1. Zr₅TiN₆ [C2/m], dilute Mn impurity: PBEsol E_sol(Mn_Ti) 0.56 eV, ΔH_sol(Mn on Ti site) at saturation 0.69 eV, volume change per Mn atom substituting for Ti 1.9 Å³
2. AgZnGaTe₃ [Cm]: r²SCAN+rVV10 splitting between the lowest and next conduction bands at the conduction band minimum 1.43 eV, smallest energy separation to the next band among states near the valence band maximum 0.36 eV, minimum eigenvalue of the hole effective-mass tensor 0.18 m0, largest principal effective mass of holes 33.34 m0, energy separation between the VBM and the opposite-spin valence band edge 0.00 eV, splitting between the top two valence bands at the VBM 1.34 eV